First-principles data

| crystal | space group | theory | remark | DOS within ~0.4 eV of E_F [states/eV per atom] |
|---|---|---|---|---|
| In2NAs | P-4m2 | PBEsol | doubtful | 0.160 |